First-principles data

Crystal & Case & Method & Remark & Result \\
\hline
non-crystalline In–Ga–Zn oxide with [In]:[Ga]:[Zn] = 2:1:1 & O atom (bonded to 3 In and 1 Zn at 1.97 to 2.26 Å), melt-quench model no. 3, without defects & r2SCAN with semicore states & such values missed their lab check; a learned potential made the glass & quadrupole coupling C_Q of ¹⁷O 1.93 MHz \\
reaction Ru(tmm)* → Ru(CH2C(CH)CH2)* + H* on Al-terminated RuAl(100) precovered with 1.9 tmm per nm² & 1.07 nm² cell, tmm: trimethylenemethane & harmonic transition-state theory on r2SCAN+rVV10//rev-vdW-DF2 & the same calculation in rev-vdW-DF2 missed its lab check on clean surfaces' barriers; the barrier may be too low, as DFT didn't follow the whole path; may be too fast, as any rise to the separated fragments isn't counted & log10 of the forward rate constant in s⁻¹ (200 °C) -5.2; log10 of the forward rate constant in s⁻¹ (300 °C) -2.1; log10 of the forward rate constant in s⁻¹ (400 °C) 0.1 \\
gas-phase reaction [MoCl5]2 → 2 MoCl5 & - & a collision-limit estimate on ωB97M-V//PBE0-D3(BJ) & not checked against measurements; a ground state's spin is unsure; at the collision or kT/h limit & log10 of an upper bound on the high-pressure rate constant in s⁻¹ (200 °C) 13.0; log10 of an upper bound on the high-pressure rate constant in s⁻¹ (300 °C) 13.1 \\
AlMe3 adsorbed on AlN(0001), with three F for every four top Al atoms & molecular adsorption, coverage 1.00 nm⁻² & RPBE-D3//r2SCAN+rVV10 & not checked against measurements; the slab has an unscreened polarization field; counts from the monomer, though the vapour can be largely dimers; a bond of the surface opens & adsorption energy (negative if bound) -2.95 eV \\
a-SiO2 surface with OH coverage of 4.1 nm⁻² & etch step (*O)SiF3 + HBr(g) → *OH + SiBrF3(g) (HBr breaking the last Si-O back bond; once the site has reacted with 2 HF), initial d(Si-F) = 1.56, 1.57, 1.57 Å and d(Si-O) = 1.60 Å at the reacting Si, 1.60 Å bond broken, cell area 1.45 nm² & HSE06-D3(BJ)//r2SCAN+rVV10 & r2SCAN+rVV10 missed its lab check on barriers; a lower path may exist; one patch of a glass that a learned potential made; one site of one small amorphous model; the surface is metastable, as it has a lower form & activation barrier (from the adsorbed state) 1.26 eV; transition-state energy (relative to the separated reactants) 0.85 eV; reverse barrier (from the adsorbed products) 0.73 eV \\
the aqueous conversion of [Cu(NH3)2(H2O)4]²⁺ (octahedral, doublet) to [Cu(NH3)2(H2O)3]²⁺ (square pyramidal, doublet) & balanced by liquid water & PBE0-D3(BJ)/SMD//B3LYP-D4 with no outer waters & not checked against measurements & standard Gibbs energy change at 25 °C 3.9 kJ/mol \\
gaseous PH2F⁻ & doublet, anion of: fluorophosphine & ωB97X-D3(BJ) & the ion is at best metastable & zero-point energy 0.446 eV \\
amorphous In-Ga mixed oxide with a molar In-to-Ga ratio of 1:1 & In atom (bonded to 5 O; 2.65 Å from the defect) at interstitial H (charge +1; as a hydroxyl; nearest metals In at 2.7 Å, Ga at 2.7 Å, In at 2.7 Å, Ga at 2.8 Å and In at 2.9 Å) & r2SCAN meta-GGA & such values missed their lab check, which had only other elements; a learned potential made the glass; includes a lasting rearrangement of the glass; the sign means little, as η is near 1 & quadrupole coupling C_Q of ¹¹⁵In 177 MHz; field-gradient asymmetry η 0.95 \\
SiHN(C(CH3)(NCH3))(CH3)* → SiN(C(CH3)(NCH3))(CH3)* + H* on the Ni-terminated δ-Ni2Si(100) surface (b < a < c) & - & harmonic transition-state theory on r2SCAN+rVV10//rev-vdW-DF2 & the same calculation in rev-vdW-DF2 missed its lab check on barriers; the surface itself rearranges & log10 of the forward rate constant in s⁻¹ (200 °C) 10.3; log10 of the forward rate constant in s⁻¹ (300 °C) 10.9; log10 of the forward rate constant in s⁻¹ (400 °C) 11.3; log10 of the backward rate constant in s⁻¹ (300 °C, per site at unit coverages) 12.8 \\
clean W(110) single-crystal surface & ordered monolayer of the phosphonic acid C8H19O3P (R-PO(OH)2 → RPO3H* + ½ H2, R = octyl), grafting density 3.54 molecules/nm², 1 per simulation cell & optB88-vdW on rev-vdW-DF2 geometries & not checked against measurements & reaction energy per molecule (from the uncoated surface and the gas, negative if favourable) -3.62 eV \\
Ge vacancy near the interface of pseudomorphic Si0.75Ge0.25 on Si(001) & d = 2.1 Å from interface 1 into Si0.75Ge0.25, NN: 4 Si & HSE06 hybrid DFT & one site in one model; one charge is only metastable; a nearby site is lower; a lower state of another sort isn't counted; this method missed its lab check & vertical level above valence band of Si0.75Ge0.25 (charge +2 to +1) -0.06 eV; relaxation energy after the vertical transition (charge +2 to +1) 0.13 eV; mass-weighted displacement ΔQ between the charge states (+2/+1) 3.6 amu^½ Å \\
hydroxylated α-Al2O3(0001), with 15.3 bridging OH per nm² & surface O atom (bonded to H and 2 Al, and to Zr of the adsorbate; donating an H bond to O; 0.1 Å above the adsorbate-free surface's top heavy atom) beside intact adsorbed Zr(NMe2)4, coverage 0.73 per nm² & HSE06 ΔSCF on r2SCAN+rVV10 geometries & its lab check passed, but had no case like this & core-level O 1s binding energy (from the vacuum level of the adsorbate-free surface, calibrated to one measured line) 535.68 eV; core-level O 1s binding-energy shift (relative to the substrate's own line) 1.52 eV \\